## an O vacancy with added NH near the interface of orthorhombic Hf0.5Zr0.5O2(100) on amorphous Al2O3, 0.7 Å into the amorphous Al2O3 from interface 1
TASK results
remark: one site in one model; shallow levels aren't counted
most stable charge state for EF at the valence band maximum of orthorhombic Hf0.5Zr0.5O2: 2 e
stable charge q for EF at the CBM of orthorhombic Hf0.5Zr0.5O2: 0.00 e